Calculations on GaIn2AlTe3Se (space group Immm) with PBEsol (remark: doubtful: the cell and its end members may not have kept one structure) yield an energy relative to the composition-weighted average of In3GaTe3Se and Al3GaTe3Se in their Immm forms of 21.23 meV/atom.